PBEsol gives Co2Ag3Al2 in #2 a cell volume per atom of 14.0 Å³/atom.
MACE-MPA-0 (machine-learned potential) predicts that Ir4Sn3Pb in #44 has a formation energy of -0.10 eV atom⁻¹.
r²SCAN gives Rb2TaSBr5 in #107 (remark: doubtful) a directionally averaged hole effective mass (harmonic mean) of 1.301 m_e.
AM05 gives As on the Si site (site 5 of 8) in GeSi4C2 in #8 (1 in 24) a DOS near EF (about ±0.4 eV) of 0.196 states/eV per atom.
vdW-DF-C09 gives a neutral missing Se atom in CuAsSe in #62 (24-atom cell) a DOS near EF (about ±0.4 eV) of 0.171 states/eV per atom.
r²SCAN predicts that Rb2Na2ThO4 in #12 has a length of lattice vector a of 13.11 Å, a unit-cell parameter b of 3.766 Å and a length of lattice vector c of 9.224 Å.
r²SCAN predicts that a neutral missing Hf atom in HfS2 (hafnium(IV) sulfide) in #227 (24-atom cell) (remark: doubtful: the cell, or its vacuum, may be too small for this result) has a calculated largest eigenvalue gap in the neighborhood of the Fermi level of 1.275 eV and a calculated HOMO-LUMO gap of 1.275 eV. When undoped HfS2 (P-3m1) is measured, the band gap is 1.9 eV.
TASK predicts that Rh on the Zn site in cubic spinel zinc gallium oxide (25% Rh) has a cell spin magnetic moment of 3 μ_B and a maximum spin magnetic moment on a single atom of 2.269 μ_B.
HISS predicts that the TaW3Mo4 (010) surface in #71 (11.2 Å film) has a DOS near EF (about ±0.2 eV) of 0.475 states/eV per atom.
optB88-vdW predicts that the (100) surface of Sr4CaS5 in I4/mmm (4.2 Å film) (remark: doubtful: it includes the strain energy of another functional's geometry) has a surface energy γ of 0.89 J/m².
vdW-DF3-opt2 predicts that WMo3Cu2Al10 in Cmmm has a DOS near EF (about ±0.4 eV) of 0.194 states/eV per atom.
SOGGA gives neutral antisite Se on the Sn sublattice (next to 2 S, 2 Se and 2 Te) in Sn2SSeTe2 in #12 (36-atom cell, from the pure elements) (remark: doubtful: it includes the strain energy of another functional's geometry) a defect formation energy of 1.49 eV.